compound	symmetry	case	functional	remark	result
monoclinic diarsenic triselenide	#14	Ru interstitial (Ru(i)), growth conditions chosen to minimise the dopant's formation energy, Ru chemical potential -1.39 eV referenced to the element	r2SCAN+rVV10 with HSE06 band edges	a lower state may be missing; not checked against measurements	charge-state -3 formation energy (EF at the VB maximum) 7.48 eV; charge-state -4 formation energy (EF at the VB maximum) 9.44 eV
cubic yttrium sesquioxide	#206	substitutional Si impurity at the Y site next to a substitutional F impurity at the O site (Si(Y)–F(O)), most favourable atomic arrangement for each defect charge	hybrid DFT (HSE06)	its two charges lie on unlike sites or axes; not checked against measurements	Fermi level above EV at which the stable charge state changes between +2 and 0, for a hydrostatic volume change of -1.5% 4.377 eV; Fermi level above EV at which the stable charge state changes between +2 and 0, for a hydrostatic volume change of +1.5% 4.257 eV; charge transition level ε(+2/0) relative to the VBM at -2% biaxial strain in the (001) plane, most favorable defect orientation 4.372 eV; charge transition level ε(+2/0) relative to the VBM at +2% biaxial strain in the (001) plane, most favorable defect orientation 4.203 eV; (+2/0) charge transition level above the VBM at -1% strain under uniaxial stress along [110], most favorable defect orientation 4.293 eV; (+2/0) charge transition level above the VBM at +1% strain under uniaxial stress along [110], most favorable defect orientation 4.266 eV
the gas-phase dissociative ionization e⁻ + TaCl4(hfac) → TaCl4 + hfac⁺ (rearranged) + 2 e⁻	-	hfac: hexafluoroacetylacetonato	r2SCAN-D4//ωB97X-D3(BJ)	not checked against measurements	thermodynamic energy threshold E_thr at 0 K 14.37 eV
aluminium nitride	-	H interstitial next to a substitutional Y impurity at the Al site (H(i)–Y(Al)), charge +1, atom: N with 1 H at 1.02 Å, 3 Al at 1.95 to 1.98 Å and 1 Y at 2.21 Å, 1.0 Å from the defect	DFT (r2SCAN)	-	net Bader charge on N in the ground state -2.06 e; N Bader charge variation ΔQ with respect to the perfect lattice 0.34 e
bond-breaking step Zn(C2H5)2* → Zn(C2H5)* + C2H5* on Mo(110) with a pre-adsorbed (Cp) layer of 2.3 nm⁻²	-	surface cell area 1.75 nm²	rev-vdW-DF2	this method missed its lab check on clean surfaces' barriers; no saddle was found on the path; the clean surface's cell may differ in width	highest energy along the proposed pathway minus the clean-surface value, both relative to the gas phase 0.23 eV
alpha-aluminum(III) oxide	-	Cu interstitial next to a substitutional N impurity at the O site (Cu(i)–N(O)), charge +1, spin 1/2, about C1 symmetry, nucleus: Al with 5 O at 1.83 to 2.12 Å and 1 N at 1.88 Å, 2.8 Å from the atom with the most spin	r2SCAN on HSE06 geometries	the isotropic part lacks core polarization	isotropic hyperfine parameter a for ²⁷Al -8.72 MHz; b(²⁷Al) = (A∥ − A_iso)/2 0.47 MHz
amorphous InZnO_x (In/Zn = 1/2)	-	O atom (bonded to 4 Zn; to 3 Zn without the defect; 3.98 Å from the defect) at interstitial H (charge -1; as a hydroxyl; nearest metals Zn at 2.4 Å, Zn at 2.5 Å, Zn at 2.5 Å, Zn at 2.5 Å and In at 3.1 Å)	LAK on r2SCAN geometries	such values missed their lab check; a learned potential made the glass; it may ionize in a larger cell; metals trap two of the electrons, and in HSE06 such forms are almost never as stable as charge +1; includes a lasting rearrangement of the glass	C_Q (e²qQ/h) of ¹⁷O -1.81 MHz
diamond-cubic Ge	Fd-3m	Bi on Ge's site next to C on Ge's site, at the measured lattice, charge -1	DFT (r2SCAN)	such values missed their lab check; one k-point can split like atoms by about 0.3 eV	initial-state Ge 2p core-level shift (CLS) in binding energy vs. pristine bulk, mean over 2 atoms 4.7 Å from the defect centre -0.32 eV; defect-induced change in the 2p binding energy of one germanium atom 4.9 Å from the center of the defect (initial-state model, relative to the perfect crystal) -0.21 eV; defect-induced change in the 2p binding energy of one germanium atom 5.4 Å from the center of the defect (initial-state model, relative to the perfect crystal) -0.21 eV